Computed values

GGA-PBEsol predicts that Y6O6TeS2 (P-31m) has a hole mass (harmonic mean over directions) of 0.648 m_e. SOGGA11 gives delafossite CuGaO2 (R-3m) (+1.12% shear strain between [1-100] and [0001]) (remark: doubtful) a hole mass (harmonic mean over directions) of 0.990 m_e. r2SCAN+rVV10 gives PbBr2 (R-3m) (remark: doubtful) a hole mass (harmonic mean over directions) of 1.170 m_e. GGA-PBEsol gives ε-In$_2$S$_3$ (+1% uniaxial strain along [11-20]) a hole mass (harmonic mean over directions) of 0.661 m_e, an energy relative to the unstrained cell of 0.511 meV/atom and a uniaxial stress, positive in tension of 0.776 GPa. HSE predicts that Sr$_4$Ba$_2$N$_3$H$_3$ (C2/m, no. 12) (remark: doubtful) has a hole mass (harmonic mean over directions) of 1.660 m_e. r²SCAN predicts that AgHF$_2$ (P6$_3$/mmc, no. 194) (+0.8% biaxial strain in the (0001) plane) (remark: doubtful) has a hole mass (harmonic mean over directions) of 5.521 m_e. GGA-PBEsol predicts that NiPt$_2$Ti$_3$Si$_3$ (Cm, no. 8) (remark: doubtful) has a hole mass (harmonic mean over directions) of 1.012 m_e. r²SCAN gives AlRbP (C2/m, no. 12) a hole mass (harmonic mean over directions) of 0.484 m_e, a shear modulus (Hill average) of 21.38 GPa, a Young's modulus (Hill average) of 52.37 GPa, a Poisson's ratio (Hill average) of 0.225 and a longitudinal speed of sound in a polycrystal of 4.430 km/s.